[HSE06 ΔSCF on r²SCAN geometries] rock salt magnesia, defect pair of a boron-for-magnesium substitution and a boron-for-magnesium substitution, charge +2, atom: Mg with 6 O at 2.00 to 2.19 Å and 1 B at 2.41 Å, 2.4 Å from the defect (remark: such values missed their lab check, which had only other elements; the frozen core may make Mg's shifts 10 to 20% too large): Mg 2p XPS chemical shift relative to the defect-free host = 0.93 eV
[PBEsol at r²SCAN's lattice] sapphire (aluminium oxide), defect pair of a chlorine-for-oxygen substitution and a carbon-for-aluminum substitution, charge +1, C1 symmetry, local vibrational mode: the 2nd highest of 3 (remark: its lab check passed, but had no case like this): harmonic vibrational frequency = 1008 cm-1
[ωB97M-V//ωB97X-D3(BJ)] gas-phase ligand exchange Rh(hfac)(CO)2 + SiH2Cl2 → RhH(CO)2 + SiHCl2OC(CF3)(CHC(CF3)(O)), hfac: hexafluoroacetylacetonate (remark: not checked against measurements; the saddle lies below the separated products): activation enthalpy at 298 K relative to the separated reactants on the singlet surface = 79.2 kJ mol⁻¹
[PBEsol ΔSCF on r²SCAN+rVV10 geometries] pristine ruthenium (0001) substrate, surface Ru atom (bonded to 9 Ru, and to N and Zr of the adsorbate; 0.2 Å above the adsorbate-free surface's top heavy atom; one of 2 alike) beside intact adsorbed Zr(NEtMe)4, areal coverage of 0.63 per square nanometer (remark: its lab check passed, but had no case like this): EB(Ru 3d5/2) (EF = 0, calibrated to one experimental line) = 279.74 eV, Ru 3d5/2 core-level shift with respect to the substrate line = -0.25 eV
[dielectric-dependent r²SCAN hybrid on r²SCAN geometries] gallium antimonide (space group F4̄3m), oxygen interstitial at the Ga-core 30-degree Shockley partial, Burgers vector 1/6⟨112⟩, line along ⟨110⟩, glide plane (111), core structure: glide set, with its core atoms paired along the line, one defect per 17.3 Å of line (remark: the same calculation in r2SCAN missed its lab check in Si; an electronic state is unsure): defect–dislocation binding energy for q = 0, positive for attraction = 1.09 eV
[r²SCAN ΔSCF on r²SCAN+rVV10 geometries] clean 4H-SiC(112̄0) surface, O atom (bonded to H and C, and to Si of the surface) of intact adsorbed EtOH, areal coverage of 0.93 per square nanometer (remark: at best metastable, as a reacted form is lower): O 1s BE (vs. E_vac of the adsorbate-free surface, one-point calibration to experiment) = 539.15 eV
[HISS] missing O atom near the interface of SiO₂ on a relaxed Si₀.₅Ge₀.₅(001) substrate, at a depth of 3.1 Å in amorphous SiO₂ from interface 1, 2-fold coordinated by Si (remark: one site in one model; shallow levels aren't counted): stable charge state q for EF anywhere in the Si₀.₅Ge₀.₅ band gap = 0.00 e
[DD-PBE0 on HSE06 geometries] silicon-I, defect pair of chromium at an interstitial site and zinc at a substitutional site, charge 0, spin 2, about Cs symmetry, nucleus: Si with 4 Si at 2.33 to 2.36 Å, 4.88 Å from the atom with the most spin (remark: the isotropic part lacks core polarization): isotropic hyperfine constant a(²⁹Si) = -10.6 MHz, anisotropic ²⁹Si hyperfine constant b (A∥ = a + 2b) = -0.90 MHz
[DFT-r2SCAN] titanium diboride (space group P6/mmm), vacancy-mediated migration of beryllium, Ti-site substitutional–vacancy pair, vacancy also on the Ti site: net Bader charge of the Be atom in the transition state = 1.58 e, local magnetic moment on Be in the transition state = 0 μ_B, relaxation volume at the saddle point = 1.9 Å³, shortest Be-B interatomic distance at the saddle point = 1.99 Å, shortest Be-Ti interatomic distance at the saddle point = 2.52 Å
[B3LYP-D4/C-PCM] the second transition state in the aqueous cleavage of the Ge-Si bond of GeH(SiH3)(OH)-SiH3 (a cluster model of SiGe) by water (helped by H3PO4), 3 further explicit waters, etchant at 1 mol/L, direct path with no adduct; at this point: H transfer: Ge–Si_LG distance (LG: leaving group) = 4.184 Å, unsigned wavenumber of the imaginary mode = 461 cm-1
[LAK with a full core hole on r²SCAN geometries] non-crystalline In–Ga–Zn oxide with [In]:[Ga]:[Zn] = 2:1:2, O atom (neighbours Ga at 1.89 Å (which has 5 O), Zn at 1.90 Å (4 O), Zn at 1.91 Å (5 O); 3.95 Å from the defect) at an O vacancy (charge 0; the missing O was bonded to 1 In and 3 Zn; nearest metals Zn at 1.5 Å, In at 1.9 Å, Zn at 2.3 Å, Zn at 2.5 Å and Zn at 3.7 Å), broadened by 1 eV, energy scale aligned to the experimental peak of ZnO (remark: such values missed their lab check; a learned potential made the glass): energy position of peak 5 of 5 in the O K-edge X-ray absorption near-edge structure = 547.4 eV
[ωB97X-D3(BJ)] transition state of the gas-phase reaction Ru(C2H5)Cp(CO)2 + Si(OH)(OSiH3)3 → Ru(C2H5)(OH)(CO)2 + Si(OSiH3)3(cyclo[CHCHCHCHCH]), singlet path, step 2 of 2; second reactant: a molecular model of a lone silanol; surface modeled: silica (remark: another of the model's groups binds in the highest saddle, which may lie too low): ruthenium–carbon distance for the bond that the reaction cleaves = 2.46 Å, Mayer bond order of the Ru–C bond broken in the reaction = 0.51, silicon–oxygen distance for the bond that the reaction cleaves = 2.66 Å, Mayer bond order of the Si–O bond broken in the reaction = 0.12, Ru-O internuclear distance for the bond formed in going from reactants to products = 2.07 Å, Mayer bond order (MBO) of the Ru–O bond created during the reaction = 0.53
[r²SCAN + harmonic transition-state theory] nickel monosilicide (space group Pnma), Pᵢ diffusion, P sitting on an Si site, Si displaced, lowest-diffusivity direction, parallel to [001] (remark: not checked against measurements; the lowest interstitial has a host atom off its site, which may take a high barrier to reach; in the undisturbed crystal it would dissolve less, bind to vacancies much more strongly and perhaps move faster; one saddle of the network is mostly a move of host atoms, with an assumed prefactor; most of the impurity would be trapped at vacancies, so a measured diffusivity would be lower; reaching this path from the most stable site may cost more): log₁₀[D(100 °C)/(m² s⁻¹)] = -31.7, log₁₀[D(400 °C)/(m² s⁻¹)] = -20.5, log₁₀[D(800 °C)/(m² s⁻¹)] = -15.4, effective activation energy of diffusivity, −kB d(ln D)/d(1/T), at 400 °C = 1.86 eV, log₁₀ of the diffusivity prefactor in m²/s at 400 °C = -6.5
[optB86b-vdW on r²SCAN geometries] Mo₃Al (space group Pm3̄n), magnesium-for-molybdenum substitution, chemical potentials bounded by the elemental phases or spontaneous vacancy formation, competing compounds not considered (remark: not checked against measurements): Mg impurity formation energy in the Mo-rich limit, referenced to bulk Mg = 1.81 eV, Mg impurity formation energy in the Al-rich limit, referenced to bulk Mg = 1.50 eV
[transition-state theory on PBEsol with r²SCAN+rVV10's prefactor] Co/Au(111) (single adatom, 3% biaxial tensile strain) (remark: not checked against measurements; only a scale, as the barrier is under 3 kT): jump rate per path along the easiest diffusion direction at 250 °C = 2.9e+11 s⁻¹, jump rate per path along the easiest diffusion direction at 400 °C = 5.1e+11 s⁻¹
[DFT-PBEsol] (101)-oriented alpha-cristobalite SiO₂ with 4.9 Q3 Si-OH surface sites per nm², band of the antisymmetric C-H stretch of CH2 bonded to C and O (the lower in wavenumber of 2 such; one mode per cell) at the reacting site after the step O-HfCl3* + glycol → O-HfCl2(OCH2CH2OH)* + HCl (earlier: HfCl4 binds at O-H and loses Cl as HCl), simulation cell of 1.6 nm² (remark: another conformer than in r2SCAN+rVV10; the product may have lower forms): average bond length for the stretching mode = 1.106 Å
[DFT-PBEsol] Sb_5/O-TiN(111) (full O layer on the next N sites), non-reacted adsorption configuration (remark: the same calculation in r2SCAN+rVV10 missed its lab check; an idealized termination; the flat form isn't level): heaped or upright minus flat-lying energy difference = -1.69 eV
[DFT-r2SCAN] monoclinic gallia, defect pair of a silicon-for-gallium substitution and an indium-for-gallium substitution, charge +1, at a 6-fold site of Ga and a 4-fold site of Ga, C1 symmetry, local vibrational mode: the highest of 4, mainly a stretch of O-Si (remark: its lab check passed, but had no case like this): harmonic vibrational frequency = 909 cm-1, harmonic vibrational frequency with silicon-30 substituted for the defect's silicon-28 atom = 898 cm-1, harmonic wavenumber after ¹⁶O → ¹⁸O isotopic substitution of one oxygen atom 1.64 Å from the defect's silicon = 886 cm-1
[BEEF-vdW on rescaled rev-vdW-DF2 geometries] substitutional Ru at the Ti site 5.1 Å below the Si/Ti-terminated TiSi(210) surface, b < c < a setting (remark: the same calculation in rev-vdW-DF2 missed its lab check on pure metals): formation energy of substitutional Ru on the Ti site (referenced to the elemental solids) = 1.24 eV
[RPBE on rescaled r²SCAN geometries] molybdenum (space group Im3̄m), F–F complex, with each F sitting off-centre in its own Mo vacancy,, 108-site supercell, F pair at 2.52 Å on lattice sites 4.46 Å apart, 3 shared neighbours of the host, 5 Mo neighbours per F (remark: the same calculation in r2SCAN missed its lab check on indium's pairs in Cu and Ag; may include binding to the vacancy beside F; the interaction reaches far, so further shells and periodic images may matter): pair binding energy (positive when binding is favorable) = 0.433 eV
[DFT-r2SCAN] copper (space group Fm3̄m), pair of substitutional vanadium (replacing copper) and interstitial oxygen atoms, 3.01 Å pair in a 108-site cell, 3 host atoms common to both first shells, O–Cu coordination number 6: change in relaxation volume upon pair formation = -0.1 Å³, maximum host-atom displacement = 0.24 Å, QTAIM atomic charge q(V) = 1.01 e, shortest V-Cu interatomic distance = 2.55 Å, distance of the vanadium atom from its nominal lattice position = 0.02 Å, QTAIM atomic charge q(O) = -1.14 e
[ωB97M-V/SMD//B3LYP-D4] Sn–O bond cleavage in SnF₃-OSn(OH)₃ (a cluster model of SnO₂) by H₂O₂ in aqueous solution with the reagent's O–O bond left intact, explicit solvation by 3 further H2O, 1 mol dm⁻³ etchant, mechanism in which the metal first coordinates the new ligand (remark: this method missed its lab check; the metal has fewer neighbors than in many solids, so may react far more easily than its film; the metal may hold too few waters; ωB97M-V's barriers on metals are below measured ones; forms with a further bridge, which can be much lower, were left out): ΔG‡ at 25 °C (maximum rise in G from the reactants or any prior on- or off-path minimum) = 59.4 kJ mol⁻¹, log10(k_Eyring/s⁻¹) per bond at 25 °C with 1 mol/L etchant = 2.4
[r²SCAN+rVV10] wurtzite ZnO:Y with 8.33% cation-site substitution and 4.17% of cation sites vacant for charge compensation, 0 GPa, one Zn₄₂Y₄O₄₈ quasirandom supercell, spatially uniform +P to −P switching through P6_3/mmc (remark: this method missed its lab check; real films switch at far lower fields): ideal coercive field from the steepest point of the switching energy profile, forward = 15.1 MV/cm, intrinsic coercive field from the maximum slope of the switching path, backward = 16.4 MV/cm
[ωB97M-V//ωB97X-D3(BJ)] the gas-phase dissociative ionization e⁻ + GeH3(NMe2) → GeH3 + NMe2⁺ (rearranged) + 2 e⁻ (remark: not checked against measurements): thermochemical threshold at 0 K = 8.73 eV